Simulation summary

Within GGA-PBEsol, Pb3S2Br2 (C2/m) is found to have a hole conductivity effective mass (directional harmonic mean) of 0.394 m₀, an isotropic shear modulus μ (Hill approximation) of 6.85 GPa, a Young's modulus (Voigt–Reuss–Hill average) of 18.17 GPa, a polycrystalline Poisson's ratio ν (Hill average) of 0.326 and a speed of sound (longitudinal, polycrystalline) of 2.050 km/s.